Computed values

PBE run on SnSi6C7 (R3m), +4.5% shear strain between [0001] and [1-100] finished: avg. NN distance r_NN = 1.904 Å, min. Si–1NN distance = 1.849 Å, longest Si bond length in the first coordination shell = 1.951 Å
PBE run on B1 InN, on the lattice of HfN finished: avg. NN distance r_NN = 2.274 Å, In-site bond length averaged over the 6 nearest neighbours = 2.274 Å
PBE run on ordered Sn0.0625Ge0.5625Si0.375 (P3m1), +1% uniaxial strain along [0001], other dimensions held finished: avg. NN distance r_NN = 2.460 Å, min. Ge–1NN distance = 2.418 Å, longest Ge bond length in the first coordination shell = 2.577 Å
PBEsol run on LaSnAlTiO6 (F-43m), -3.6% uniaxial strain along [001], other dimensions held finished: avg. NN distance r_NN = 2.026 Å, min. Sn–1NN distance = 2.667 Å, longest Sn bond length in the first coordination shell = 2.715 Å
PBEsol run on ordered Hf0.5Zr0.5O2 (P-4m2), +2.4% uniaxial strain along [001], other dimensions held finished: avg. NN distance r_NN = 2.060 Å, min. O–1NN distance = 2.054 Å, longest O bond length in the first coordination shell = 2.065 Å
LDA run on ordered GaSe0.5S0.5, two-dimensional crystal, +0.5% biaxial strain in its plane finished: avg. NN distance r_NN = 2.373 Å, separation of the outermost nuclei along the surface normal = 4.627 Å, min. Ga–1NN distance = 2.337 Å, longest Ga bond length in the first coordination shell = 2.414 Å
PBEsol run on ScY2Al2N5 (R3m), on the lattice of ScIn2Al2N5 finished: avg. NN distance r_NN = 1.974 Å, Y-site bond length averaged over the 4 nearest neighbours = 2.150 Å
PBEsol run on ordered Hf0.5Zr0.25Ti0.25O2 (P-42m), +1.5% biaxial strain in the (001) plane, other dimensions held finished: avg. NN distance r_NN = 2.000 Å, min. Zr–1NN distance = 2.091 Å, longest Zr bond length in the first coordination shell = 2.374 Å
PBEsol run on BaCaZrTiO6 (F-43m), on the lattice of BaPbZrTiO6 finished: avg. NN distance r_NN = 2.160 Å, Ca-site bond length averaged over the 12 nearest neighbours = 2.865 Å
r2SCAN run on TiSiO4 (P63mc), on the lattice of SnSiO4 finished: avg. NN distance r_NN = 1.691 Å, Ti-site bond length averaged over the 4 nearest neighbours = 1.851 Å
PBE run on ZrTe2, two-dimensional crystal finished: avg. NN distance r_NN = 2.917 Å, separation of the outermost nuclei along the surface normal = 3.606 Å, cell parameter a = 3.972 Å, Zr-site bond length averaged over the 6 nearest neighbours = 2.917 Å
r2SCAN run on ScGaAl2P4 (P4/mmm), +3% biaxial strain in the (001) plane, other dimensions held finished: avg. NN distance r_NN = 2.532 Å, min. Sc–1NN distance = 2.652 Å, longest Sc bond length in the first coordination shell = 2.671 Å
rev-vdW-DF2 run on beta-PtI2 (P21/c), +3% shear strain between [100] and [010] finished: avg. NN distance r_NN = 2.625 Å, min. I–1NN distance = 2.616 Å, longest I bond length in the first coordination shell = 2.664 Å
PBE+D3(BJ) run on ordered W0.5Mo0.5S1.5Te0.5 (P3m1), +3% biaxial strain in the (0001) plane, other dimensions held finished: avg. NN distance r_NN = 2.484 Å, min. S–1NN distance = 2.426 Å, longest S bond length in the first coordination shell = 2.445 Å
PBEsol run on tetragonal BaNi2As2 (I4/mmm), +2.4% uniaxial strain along [110], other dimensions held finished: avg. NN distance r_NN = 2.552 Å, min. Ni–1NN distance = 2.342 Å, longest Ni bond length in the first coordination shell = 2.342 Å
PBE run on TaTiMo2Se8, sheet finished: avg. NN distance r_NN = 2.554 Å, separation of the outermost nuclei along the surface normal = 3.345 Å, cell parameter a = 6.781 Å, lattice parameter b = 11.86 Å, Ti-site bond length averaged over the 6 nearest neighbours = 2.573 Å
PBE run on Al3As2Sb (I-4m2), on the lattice of Ga3As2Sb finished: avg. NN distance r_NN = 2.542 Å, Al-site bond length averaged over the 4 nearest neighbours = 2.565 Å
PBEsol run on TaS2, two-dimensional crystal, +3% biaxial strain in its plane finished: avg. NN distance r_NN = 2.475 Å, separation of the outermost nuclei along the surface normal = 2.976 Å, min. S–1NN distance = 2.475 Å, longest S bond length in the first coordination shell = 2.475 Å
PBE run on Pb2Si4As3P3, sheet, on the lattice of Si4Ge2As3P3 finished: avg. NN distance r_NN = 2.358 Å, separation of the outermost nuclei along the surface normal = 5.289 Å, Pb-site bond length averaged over the 4 nearest neighbours = 2.616 Å
LDA run on CrMn2AlN (P4/mmm), on the lattice of CrMn2GaN finished: avg. NN distance r_NN = 1.999 Å, Al-site bond length averaged over the 12 nearest neighbours = 2.625 Å
PBE+D3(BJ) run on LaAlO3 (R3m), on the lattice of InAlO3 finished: avg. NN distance r_NN = 2.055 Å, La-site bond length averaged over the 4 nearest neighbours = 2.154 Å
PBEsol run on Cd3SnS4 (Cmmm), on the lattice of Cd3ZnS4 finished: avg. NN distance r_NN = 2.635 Å, Sn-site bond length averaged over the 2 nearest neighbours = 2.708 Å
PBEsol run on RuNi3Ge4 (Pm), +3.6% uniaxial strain along [001], other dimensions held finished: avg. NN distance r_NN = 2.385 Å, min. Ni–1NN distance = 2.358 Å, longest Ni bond length in the first coordination shell = 2.938 Å
r2SCAN run on H2ZnSO5 (P-1), -3.6% biaxial strain in the (100) plane, other dimensions held finished: avg. NN distance r_NN = 1.368 Å, min. Zn–1NN distance = 1.990 Å, longest Zn bond length in the first coordination shell = 2.186 Å
PBEsol run on B27-TiB, +3.38% shear strain between [001] and [010] finished: avg. NN distance r_NN = 2.049 Å, min. B–1NN distance = 1.785 Å, longest B bond length in the first coordination shell = 1.824 Å
PBE+D3(BJ) run on ordered GaTe0.5Se0.25S0.25 (P3m1), +2.4% biaxial strain in the (0001) plane, other dimensions held finished: avg. NN distance r_NN = 2.519 Å, min. S–1NN distance = 2.470 Å, longest S bond length in the first coordination shell = 2.470 Å
r2SCAN run on SnSe2, two-dimensional crystal finished: avg. NN distance r_NN = 2.717 Å, separation of the outermost nuclei along the surface normal = 3.149 Å, cell parameter a = 3.836 Å, Se-site bond length averaged over the 3 nearest neighbours = 2.717 Å
PBE+D3(BJ) run on PbZnSeTe (Pmm2), on the lattice of CdZnSeTe finished: avg. NN distance r_NN = 2.829 Å, Pb-site bond length averaged over the 8 nearest neighbours = 3.004 Å
PBEsol run on NaCl-type NaI, +2.4% biaxial strain in the (001) plane, other dimensions held finished: avg. NN distance r_NN = 3.196 Å, min. I–1NN distance = 3.196 Å, longest I bond length in the first coordination shell = 3.273 Å
PBEsol run on AgCuAs2S2 (Pmn21), -1.5% uniaxial strain along [100], other dimensions held finished: avg. NN distance r_NN = 2.293 Å, min. Ag–1NN distance = 2.456 Å, longest Ag bond length in the first coordination shell = 2.510 Å
PBEsol run on MgZn3O4 (Pm), +1.5% shear strain between [001] and [100] finished: avg. NN distance r_NN = 1.971 Å, min. O–1NN distance = 1.960 Å, longest O bond length in the first coordination shell = 1.991 Å
PBE run on ordered PtS1.25Te0.5Se0.25, two-dimensional crystal, on the lattice of Sn4S5Te2Se finished: avg. NN distance r_NN = 2.482 Å, separation of the outermost nuclei along the surface normal = 2.866 Å, Pt-site bond length averaged over the 6 nearest neighbours = 2.524 Å